Relaxed structures from a DFT study of Al(CH3)3 adsorbed on Al/Ir-terminated IrAl(110) precovered with 2.9 CH2CHCH2 per nm²

They can include metastable forms and reference structures, such as a clean host or a free molecule. Learned potentials proposed many of the starting structures, and made any amorphous part.

A slab (Al33C12H24Ir32), relaxed in rev-vdW-DF2 with the first 32 atoms held:
101
Lattice="10.4141 0 0 -3.4714 9.8185 0 0 0 25" pbc="T T F"
Ir 0.868 1.227 6
Al 3.471 1.227 6
Ir 6.075 1.227 6
Al 8.678 1.227 6
Al 0 3.682 6
Ir 2.603 3.682 6
Al 5.207 3.682 6
Ir 7.81 3.682 6
Ir -0.868 6.136 6
Al 1.736 6.136 6
Ir 4.339 6.136 6
Al 6.943 6.136 6
Al -1.736 8.591 6
Ir 0.868 8.591 6
Al 3.471 8.591 6
Ir 6.075 8.591 6
Al 0 0 8.126
Ir 2.603 0 8.126
Al 5.207 0 8.126
Ir 7.81 0 8.126
Ir -0.868 2.455 8.126
Al 1.736 2.455 8.126
Ir 4.339 2.455 8.126
Al 6.943 2.455 8.126
Al -1.736 4.909 8.126
Ir 0.868 4.909 8.126
Al 3.471 4.909 8.126
Ir 6.075 4.909 8.126
Ir -2.603 7.364 8.126
Al 0 7.364 8.126
Ir 2.603 7.364 8.126
Al 5.207 7.364 8.126
Ir 0.88 1.224 10.22
Ir 6.074 1.216 10.221
Ir 2.595 3.689 10.232
Ir 7.813 3.687 10.216
Ir -0.855 6.137 10.23
Ir 4.362 6.119 10.236
Ir 0.851 8.6 10.231
Ir 6.057 8.589 10.231
Al 3.475 1.213 10.288
Al 8.674 1.213 10.293
Al 0.011 3.695 10.27
Al 5.215 3.679 10.276
Al 1.743 6.134 10.281
Al 6.932 6.131 10.295
Al -1.739 8.593 10.276
Al 3.479 8.596 10.299
Al 1.813 2.428 12.343
Al 7.006 2.409 12.334
Al 8.64 4.94 12.347
Al 5.201 0 12.425
Al 10.375 0.027 12.351
Ir -0.819 2.521 12.365
Ir 4.401 2.456 12.377
Al 3.448 4.97 12.383
Al 0.08 7.347 12.379
Ir -2.573 7.389 12.38
Ir 2.642 7.401 12.369
Ir 7.856 0.011 12.497
Ir 6.05 4.847 12.469
Ir 0.871 4.875 12.476
Al 5.243 7.35 12.458
Ir -0.897 9.783 12.464
C -0.418 2.861 14.467
C 4.536 2.932 14.485
C 0.706 3.836 14.499
C 5.13 4.293 14.501
C -2.306 7.804 14.488
C -1.121 8.686 14.494
C 2.24 0.283 14.61
C 7.795 0.515 14.622
C 6.54 4.488 14.577
C 0.455 5.237 14.605
Al 3.17 8.004 14.712
H 7.785 1.604 14.759
H 7.142 3.605 14.821
H 4.488 5.108 14.849
H -0.167 8.231 14.779
H 1.262 0.674 14.911
H 1.677 3.468 14.855
H -0.565 5.54 14.872
H 7.231 8.309 14.918
H 3.081 0.837 15.027
H -0.174 1.924 14.98
H 5.19 2.199 14.982
H 3.558 2.918 14.984
H 9.111 3.292 14.959
H 6.911 5.403 15.041
H 1.224 5.874 15.041
H -2.128 6.875 15.046
H 8.704 0.155 15.12
H 6.928 0.199 15.235
H 5.599 6.984 15.331
C 4.684 7.33 15.831
H 1.223 9.475 15.852
C 1.84 8.597 16.1
H 1.15 7.791 16.406
H 4.325 6.503 16.47
H 4.974 8.138 16.523
H 2.423 8.859 17.001

A slab (Al33C12H24Ir32), relaxed in rev-vdW-DF2 with the first 32 atoms held:
101
Lattice="10.4141 0 0 -3.4714 9.8185 0 0 0 25" pbc="T T F"
Ir 0.868 1.227 6
Al 3.471 1.227 6
Ir 6.075 1.227 6
Al 8.678 1.227 6
Al 0 3.682 6
Ir 2.603 3.682 6
Al 5.207 3.682 6
Ir 7.81 3.682 6
Ir -0.868 6.136 6
Al 1.736 6.136 6
Ir 4.339 6.136 6
Al 6.943 6.136 6
Al -1.736 8.591 6
Ir 0.868 8.591 6
Al 3.471 8.591 6
Ir 6.075 8.591 6
Al 0 0 8.126
Ir 2.603 0 8.126
Al 5.207 0 8.126
Ir 7.81 0 8.126
Ir -0.868 2.455 8.126
Al 1.736 2.455 8.126
Ir 4.339 2.455 8.126
Al 6.943 2.455 8.126
Al -1.736 4.909 8.126
Ir 0.868 4.909 8.126
Al 3.471 4.909 8.126
Ir 6.075 4.909 8.126
Ir -2.603 7.364 8.126
Al 0 7.364 8.126
Ir 2.603 7.364 8.126
Al 5.207 7.364 8.126
Ir 6.092 1.218 10.231
Ir 2.612 3.675 10.204
Ir -0.852 6.13 10.205
Ir 6.05 8.607 10.246
Ir 0.867 1.226 10.257
Al 3.483 1.219 10.259
Al 8.68 1.228 10.312
Al 0.001 3.667 10.263
Al 5.222 3.68 10.275
Ir 7.817 3.678 10.259
Al 1.75 6.129 10.262
Ir 4.356 6.131 10.251
Al 6.954 6.133 10.263
Al -1.717 8.585 10.276
Ir 0.878 8.575 10.257
Al 3.474 8.579 10.286
Al 1.75 2.477 12.333
Al 6.923 2.466 12.341
Al 3.549 4.822 12.308
Al -1.637 4.896 12.334
Al -3.357 9.712 12.311
Al 1.792 9.775 12.326
Ir 4.358 2.378 12.373
Ir 0.91 4.906 12.358
Al -0.027 7.33 12.379
Ir 7.839 7.278 12.376
Al 5.21 7.381 12.365
Ir 2.681 0.011 12.473
Ir -0.802 2.401 12.534
Ir 6.14 4.915 12.49
Ir 2.614 7.305 12.473
Ir 4.393 9.806 12.524
Al 9.175 0.822 14.411
C 2.538 5.977 14.444
C 2.664 1.146 14.451
C 3.72 2.207 14.451
C 1.33 5.131 14.471
C 6.193 6.107 14.465
C 7.405 6.968 14.482
C 6.97 0.599 14.583
H 3.493 5.467 14.645
C -0.469 9.586 14.615
H 6.057 0.001 14.65
H 6.649 1.648 14.699
C -1.062 3.024 14.693
H -1.271 4.101 14.664
C 6.234 4.695 14.668
H 5.247 6.625 14.695
C 2.488 7.383 14.659
H 1.655 1.456 14.751
H 3.337 3.14 14.889
H 1.521 4.162 14.947
H 0.551 9.376 14.948
H 4.593 1.89 15.041
H 5.339 4.188 15.032
H 0.5 5.631 14.994
H -2.163 6.459 14.972
H 7.219 7.919 14.991
H -1.21 8.904 15.039
H 7.159 4.284 15.074
H 1.557 7.763 15.091
H 3.385 7.866 15.052
H -0.129 2.932 15.268
H 8.538 2.651 15.357
H 7.462 0.317 15.545
H 0.552 0.149 16.208
C 9.87 0.236 16.166
H 5.986 9.07 16.444
H 9.574 0.947 16.956

A slab (Al33C12H24Ir32), relaxed in rev-vdW-DF2 with the first 32 atoms held:
101
Lattice="10.4141 0 0 -3.4714 9.8185 0 0 0 25" pbc="T T F"
Ir 0.868 1.227 6
Al 3.471 1.227 6
Ir 6.075 1.227 6
Al 8.678 1.227 6
Al 0 3.682 6
Ir 2.603 3.682 6
Al 5.207 3.682 6
Ir 7.81 3.682 6
Ir -0.868 6.136 6
Al 1.736 6.136 6
Ir 4.339 6.136 6
Al 6.943 6.136 6
Al -1.736 8.591 6
Ir 0.868 8.591 6
Al 3.471 8.591 6
Ir 6.075 8.591 6
Al 0 0 8.126
Ir 2.603 0 8.126
Al 5.207 0 8.126
Ir 7.81 0 8.126
Ir -0.868 2.455 8.126
Al 1.736 2.455 8.126
Ir 4.339 2.455 8.126
Al 6.943 2.455 8.126
Al -1.736 4.909 8.126
Ir 0.868 4.909 8.126
Al 3.471 4.909 8.126
Ir 6.075 4.909 8.126
Ir -2.603 7.364 8.126
Al 0 7.364 8.126
Ir 2.603 7.364 8.126
Al 5.207 7.364 8.126
Ir 0.855 1.245 10.21
Ir 6.116 1.194 10.226
Ir 2.561 3.706 10.228
Ir 7.803 3.689 10.221
Ir -0.863 6.136 10.223
Ir 4.34 6.127 10.223
Ir 0.892 8.583 10.208
Ir 6.073 8.593 10.224
Al 3.471 1.225 10.253
Al 8.69 1.219 10.286
Al 0.014 3.688 10.305
Al 5.2 3.665 10.266
Al 1.726 6.138 10.289
Al 6.933 6.127 10.278
Al -1.726 8.605 10.295
Al 3.477 8.603 10.307
Ir 2.656 0.057 12.341
Ir 4.322 2.421 12.256
Al -1.682 4.859 12.346
Al 5.163 7.397 12.348
Ir 9.553 2.416 12.381
Al 6.888 2.456 12.364
Al 3.506 4.85 12.37
Ir 2.588 7.336 12.385
Ir 7.752 7.277 12.383
Al -0.059 7.452 12.379
Al -3.355 9.784 12.394
Ir 7.859 0.05 12.474
Ir 6.085 4.89 12.451
Ir 0.907 4.957 12.48
Al 1.735 9.792 12.541
Al 1.729 2.434 12.577
C 8.118 1.109 14.527
C 9.211 2.104 14.495
C 6.946 5.355 14.485
C 1.773 5.612 14.545
C 7.423 6.76 14.468
C 2.288 6.995 14.501
C 5.559 5.032 14.593
C 0.379 5.329 14.589
C 4.914 9.531 14.584
H 7.666 4.595 14.816
H -0.282 6.179 14.795
H 5.951 9.247 14.802
H 7.14 1.446 14.884
H 2.451 4.831 14.903
H 4.881 5.844 14.879
H 6.669 7.422 14.917
H 1.567 7.709 14.926
Al 2.964 0.558 14.98
H -0.289 1.715 14.965
H 1.464 2.894 14.985
H 8.921 3.035 15
H 5.271 4.056 14.989
H -2.06 6.896 15.021
H 3.241 7.092 15.038
H 0.059 4.401 15.064
H 4.174 8.885 15.06
H 2.169 9.765 15.129
H 5.266 1.667 15.4
C 2.263 2.375 15.542
C 4.897 0.639 15.562
H 3.124 3.065 15.588
H -2.473 8.939 16.119
H -0.927 8.059 16.233
C -1.383 9.062 16.207
H 1.874 2.268 16.573
H 4.916 0.45 16.653
H -1.195 9.511 17.202

A slab (Al33C12H24Ir32), relaxed in rev-vdW-DF2 with the first 32 atoms held:
101
Lattice="10.4141 0 0 -3.4714 9.8185 0 0 0 25" pbc="T T F"
Ir 0.868 1.227 6
Al 3.471 1.227 6
Ir 6.075 1.227 6
Al 8.678 1.227 6
Al 0 3.682 6
Ir 2.603 3.682 6
Al 5.207 3.682 6
Ir 7.81 3.682 6
Ir -0.868 6.136 6
Al 1.736 6.136 6
Ir 4.339 6.136 6
Al 6.943 6.136 6
Al -1.736 8.591 6
Ir 0.868 8.591 6
Al 3.471 8.591 6
Ir 6.075 8.591 6
Al 0 0 8.126
Ir 2.603 0 8.126
Al 5.207 0 8.126
Ir 7.81 0 8.126
Ir -0.868 2.455 8.126
Al 1.736 2.455 8.126
Ir 4.339 2.455 8.126
Al 6.943 2.455 8.126
Al -1.736 4.909 8.126
Ir 0.868 4.909 8.126
Al 3.471 4.909 8.126
Ir 6.075 4.909 8.126
Ir -2.603 7.364 8.126
Al 0 7.364 8.126
Ir 2.603 7.364 8.126
Al 5.207 7.364 8.126
Ir 0.873 1.229 10.248
Ir 6.086 1.217 10.212
Ir 2.588 3.687 10.215
Ir -0.872 6.139 10.197
Ir 0.882 8.599 10.237
Ir 6.094 8.577 10.199
Al 3.471 1.224 10.294
Al 8.685 1.224 10.274
Al 0.004 3.668 10.295
Al 5.214 3.68 10.284
Ir 7.812 3.683 10.259
Al 1.734 6.142 10.275
Ir 4.328 6.128 10.252
Al 6.934 6.123 10.273
Al -1.722 8.6 10.29
Al 3.475 8.59 10.29
Al -1.661 4.877 12.342
Al -0.056 7.378 12.317
Al 5.182 7.425 12.339
Al 5.256 0.016 12.432
Ir 7.835 0.057 12.368
Ir 4.331 2.429 12.366
Al 6.87 2.438 12.417
Al 1.752 2.492 12.446
Al 3.504 4.835 12.388
Ir 0.905 4.952 12.372
Ir 7.765 7.313 12.369
Al -3.405 9.758 12.353
Ir 9.535 2.385 12.459
Ir 6.126 4.94 12.477
Ir 2.606 7.334 12.474
Ir -0.851 9.802 12.472
C 8.592 0.145 14.416
C 0.928 5.597 14.443
C 9.519 1.322 14.461
C 6.992 5.464 14.507
C 2.222 6.306 14.517
C 7.693 6.779 14.464
C 8.985 2.645 14.554
C 5.567 5.413 14.551
C 2.33 7.72 14.629
C -0.838 9.579 14.63
H 0.108 6.27 14.748
H 5.051 6.365 14.74
Al 3.963 2.123 14.768
H 7.916 2.708 14.792
H 3.072 5.695 14.834
H 5.624 9.052 14.773
H 0.109 1.159 14.867
H 7.54 4.629 14.95
H -1.728 6.705 14.925
H 1.428 8.271 14.91
H -0.922 8.522 14.908
H 7.711 0.32 15.048
H -0.828 3.415 15.044
H 7.128 7.554 15.007
H 3.249 8.142 15.04
H 1.79 0.272 15.113
H 5.101 4.569 15.067
H 0.899 4.704 15.075
H 3.552 0.078 15.171
H 1.457 2.814 15.356
H 5.971 0.722 15.755
C 2.435 2.783 15.861
C 5.418 1.63 16.04
H 6.164 2.44 16.125
H 2.636 3.8 16.24
H 2.333 2.134 16.748
H 5.007 1.467 17.05

A slab (Al33C12H24Ir32), relaxed in rev-vdW-DF2 with the first 32 atoms held:
101
Lattice="10.4141 0 0 -3.4714 9.8185 0 0 0 30" pbc="T T F"
Ir 0.868 1.227 6
Al 3.471 1.227 6
Ir 6.075 1.227 6
Al 8.678 1.227 6
Al 0 3.682 6
Ir 2.603 3.682 6
Al 5.207 3.682 6
Ir 7.81 3.682 6
Ir -0.868 6.136 6
Al 1.736 6.136 6
Ir 4.339 6.136 6
Al 6.943 6.136 6
Al -1.736 8.591 6
Ir 0.868 8.591 6
Al 3.471 8.591 6
Ir 6.075 8.591 6
Al 0 0 8.126
Ir 2.603 0 8.126
Al 5.207 0 8.126
Ir 7.81 0 8.126
Ir -0.868 2.455 8.126
Al 1.736 2.455 8.126
Ir 4.339 2.455 8.126
Al 6.943 2.455 8.126
Al -1.736 4.909 8.126
Ir 0.868 4.909 8.126
Al 3.471 4.909 8.126
Ir 6.075 4.909 8.126
Ir -2.603 7.364 8.126
Al 0 7.364 8.126
Ir 2.603 7.364 8.126
Al 5.207 7.364 8.126
Ir 0.858 1.231 10.224
Ir 6.065 1.227 10.226
Ir 2.65 3.658 10.226
Ir 7.821 3.679 10.224
Al 1.739 6.138 10.243
Ir 4.365 6.109 10.207
Ir -0.9 6.17 10.227
Ir 0.836 8.606 10.208
Ir 6.082 8.577 10.228
Al 3.476 1.23 10.291
Al 8.681 1.231 10.289
Al 0.015 3.692 10.29
Al 5.212 3.672 10.315
Al 6.947 6.138 10.291
Al -1.742 8.587 10.313
Al 3.457 8.569 10.284
Ir 0.908 4.954 12.272
Ir 2.58 7.308 12.283
Ir 2.63 0.057 12.401
Ir 7.845 0.05 12.393
Al 1.698 2.51 12.376
Al 6.903 2.487 12.366
Al -1.659 4.878 12.374
Ir 6.148 4.935 12.401
Al 5.124 7.398 12.371
Al 1.81 9.74 12.383
Al -3.401 9.789 12.369
Ir 4.329 2.407 12.494
Ir 9.545 2.413 12.476
Al 3.489 4.913 12.481
Ir 7.775 7.328 12.493
Al 0.013 7.372 12.483
C 3.063 0.357 14.508
C 8.195 0.439 14.501
C 4.174 1.347 14.523
C 9.353 1.376 14.515
C 6.165 5.536 14.492
C 6.822 6.875 14.513
C 3.945 2.75 14.632
C 9.188 2.789 14.619
C -2.174 7.016 14.615
H -0.099 0.954 14.836
H 5.155 0.967 14.837
H 2.934 3.083 14.9
H 8.19 3.157 14.887
H 5.156 5.584 14.925
H -1.587 6.124 14.866
H 6.21 7.717 14.861
H 2.17 0.753 15.02
H 7.31 0.906 14.962
H -0.409 3.389 15.025
H -0.109 9.234 14.988
H 4.935 9.325 15.041
H 4.734 3.373 15.054
H 6.757 4.795 15.053
H -1.778 7.933 15.056
H 7.253 8.417 17.291
H 1.05 0.201 17.467
H 6.266 9.771 17.847
C -3.143 9.323 17.925
H -0.105 9.051 19.662
Al -2.677 8.833 19.775
H 5.658 7.395 20.344
C -0.867 9.197 20.444
H 2.69 0.432 20.761
C 6.381 7.994 20.919
H -0.588 8.581 21.311
H 5.793 8.766 21.446
H 6.817 7.348 21.697

A slab (Al32C9H15Ir32), relaxed in rev-vdW-DF2 with the first 32 atoms held:
88
Lattice="10.4141 0 0 -3.4714 9.8185 0 0 0 25" pbc="T T F"
Ir 0.868 1.227 6
Al 3.471 1.227 6
Ir 6.075 1.227 6
Al 8.678 1.227 6
Al 0 3.682 6
Ir 2.603 3.682 6
Al 5.207 3.682 6
Ir 7.81 3.682 6
Ir -0.868 6.136 6
Al 1.736 6.136 6
Ir 4.339 6.136 6
Al 6.943 6.136 6
Al -1.736 8.591 6
Ir 0.868 8.591 6
Al 3.471 8.591 6
Ir 6.075 8.591 6
Al 0 0 8.126
Ir 2.603 0 8.126
Al 5.207 0 8.126
Ir 7.81 0 8.126
Ir -0.868 2.455 8.126
Al 1.736 2.455 8.126
Ir 4.339 2.455 8.126
Al 6.943 2.455 8.126
Al -1.736 4.909 8.126
Ir 0.868 4.909 8.126
Al 3.471 4.909 8.126
Ir 6.075 4.909 8.126
Ir -2.603 7.364 8.126
Al 0 7.364 8.126
Ir 2.603 7.364 8.126
Al 5.207 7.364 8.126
Ir 0.875 1.221 10.225
Ir 6.038 1.242 10.21
Ir 2.587 3.691 10.224
Ir 7.807 3.685 10.225
Ir -0.851 6.133 10.226
Ir 4.384 6.106 10.225
Ir 0.829 8.62 10.226
Al 3.476 8.593 10.241
Ir 6.107 8.559 10.207
Al 3.47 1.219 10.31
Al 8.663 1.204 10.284
Al 0.002 3.686 10.285
Al 5.214 3.677 10.287
Al 6.941 6.127 10.312
Al 1.753 6.151 10.287
Al -1.734 8.597 10.29
Al 1.803 2.421 12.344
Al 8.639 4.94 12.345
Ir 2.653 7.418 12.275
Ir 4.314 9.759 12.279
Al 10.328 0.02 12.381
Al 7.006 2.365 12.395
Ir -0.836 2.5 12.386
Ir 4.396 2.484 12.398
Al 3.442 4.981 12.358
Al 0.094 7.347 12.364
Ir -2.564 7.405 12.399
Al 5.222 0.012 12.516
Ir 0.871 4.874 12.476
Ir 6.055 4.856 12.481
Al 5.234 7.371 12.511
Ir -0.892 9.783 12.491
C -0.504 2.898 14.492
C 4.465 3.063 14.49
C 0.682 3.794 14.499
C 5.101 4.412 14.508
C -2.201 7.763 14.509
C -1.059 8.712 14.528
C 2.222 0.303 14.632
C 6.518 4.55 14.599
C 0.576 5.211 14.63
H 1.631 3.331 14.795
H -0.083 8.312 14.835
H 1.219 0.645 14.91
H 9.043 3.401 14.944
H 7.078 3.642 14.857
H 4.484 5.254 14.853
H -0.398 5.608 14.934
H -0.332 1.961 15.035
H 5.087 2.323 15.017
H 3.477 3.086 14.97
H 6.924 5.459 15.045
H 1.424 5.773 15.027
H -1.958 6.828 15.03
H 7.317 8.202 14.973
H 3.029 0.904 15.052
